Simulation summary

- KLaTe2 in R-3m, Te vacancy: r²SCAN+rVV10 with HSE06 band edges (remark: further charges may be stable) emission width at 300 K (hole capture at charge +1) 0.41 eV
- AsS₂ in P2₁, no. 4, Se at the S position (Se_S), Wyckoff position 2a (0.4, 0.82, 0.25): r²SCAN+rVV10 with HSE06 band edges emission width at 300 K (hole capture at charge -2) 0.42 eV
- Ca3AlP3 in Pnma, Al on P's site, site 4c at 0.04 0.25 0.35: r²SCAN with HSE06 band edges emission width at 300 K (hole capture at charge -1) 0.31 eV
- Ag2GeS3 in Cmc21, S on Ge's site: r²SCAN with HSE06 band edges (remark: further charges may be stable) emission width at 300 K (hole capture at charge -1) 0.26 eV